Simulation summary

Formula	Symmetry	Method	Mean separation ⟨d⟩ between palladium and its 8 closest neighbors [angstrom]
Sc6NiPd2Zn3	Cmmm	DFT-r2SCAN	2.830